First-principles data

Rb2PoBr6 (space group #87), Te_Br (3-fold site), sublattice concentration 1/24
functional: DFT-r2SCAN
net spin magnetic moment per cell: 1 μ_B
max. atomic spin moment m_s: 0.595 μ_B

BaCaMnTe3 (space group #63), neutral Ca_Ba, periodic cell with 36 atoms
functional: r²SCAN+rVV10
remark: not the ground state
net spin magnetic moment per cell: 30 μ_B
max. atomic spin moment m_s: 4.459 μ_B

orthorhombic vanadia (space group #59), Mn_V, with 6.25% manganese
functional: DFT-r2SCAN
net spin magnetic moment per cell: 2 μ_B
max. atomic spin moment m_s: 1.611 μ_B

molybdenum(III) iodide (space group #59), neutral Mo_i, periodic cell with 32 atoms
functional: DFT-r2SCAN
net spin magnetic moment per cell: 0.000 μ_B
max. atomic spin moment m_s: 2.291 μ_B